First-principles data

amorphous InZnO_x (In/Zn = 1/2), O atom (bonded to 1 In and 3 Zn; 3.37 Å from the defect) at an O vacancy holding two H (charge +2; as one H on metal and a hydroxyl; the missing O was bonded to 2 In and 2 Zn; nearest metals In at 2.1 Å, Zn at 2.1 Å, Zn at 2.4 Å, In at 2.8 Å and Zn at 3.0 Å) / r2SCAN meta-GGA (remark: such values missed their lab check; a learned potential made the glass) / ¹⁷O quadrupolar coupling constant C_Q 3.36 MHz / EFG tensor asymmetry 0.10